{"formula": "Si3Ge (P-4m2) at a substitutional Al doping level of 1.5×10²¹/cm³ (12.5% of Ge positions)", "case": "ordered alloy, periodic array of neutral dopants, at the undoped r2SCAN lattice, no spin-orbit coupling", "xc": "HSE06 on r2SCAN geometries", "remark": "not checked against measurements", "band velocity relative to the undoped band's (corrected for the array's band folding, at the Fermi surface)": 0.99, "spectral weight kept by the unfolded band (at the Fermi surface) [%]": 83, "share of the band on Al (at the Fermi surface) [%]": 5.6, "share of the band on the replaced atom before doping (at the Fermi surface) [%]": 4.2}
{"formula": "β-gallium oxide", "case": "Cu_{Ga} defect, octahedral Ga site, neutral, 2 unpaired electrons, 1e20 defects/cm³, 300 K, relaxation-time approximation", "xc": "HSE06 (partly with r2SCAN force constants) + T-matrix and Boltzmann transport", "remark": "the same calculation in r2SCAN missed its lab check; leaves out scattering by the defect's spin or reorientation", "phonon frequency (below which 50% of the heat is carried) [THz]": 2.2, "phonon mean free path (below which 50% of the heat is carried) [nm]": 76}
{"formula": "amorphous HfO2 surface with an OH density of 6.7 nm⁻²", "case": "reaction HfCl4 → HfCl3* + Cl* at a full inhibitor layer of iodoethane (bound by EtI → C2H5* + I*; 1.7 per nm²), 1.19 nm² cell, gas at 10 Pa", "xc": "transition-state theory on HSE06-D3(BJ)//r2SCAN+rVV10", "remark": "not checked against measurements; one patch of a glass that a learned potential made; the product can fall back, so it assumes a further step that takes 1 s; with estimated vibrations", "log10 of the net rate per site in s⁻¹, ignoring competing reactions (150 °C)": -6.8, "log10 of the net rate per site in s⁻¹, ignoring competing reactions (250 °C)": -5.4, "log10 of the net rate per site in s⁻¹, ignoring competing reactions (350 °C)": -4.4}
{"formula": "methylated amorphous SiO2 (a model of SiOCH), with 2.8 Si-CH3 and 1.4 OH per nm²", "case": "reaction [CHO2]* + Ru(EtCp)2 → EtCp* + [CHO2]Ru(EtCp) (Ru(EtCp)2 = bis(ethylcyclopentadienyl)ruthenium) at a full inhibitor layer of HCOOH (bound by HCOOH + OH* → CHO2* + H2O; 1.4 per nm²), 1.45 nm² cell", "xc": "r2SCAN+rVV10", "remark": "not checked against measurements; from a constrained structure, not a true saddle; one patch of a glass that a learned potential made; the slab may have a lower form", "transition-state energy (relative to the separated reactants) [eV]": 2.75, "activation barrier (from the adsorbed state) [eV]": 3.43}